Calculated properties

La3Ru2Sn3 (C2/m), (001) surface; DFT (r2SCAN); surface energy per unit area: 0.82 J/m^2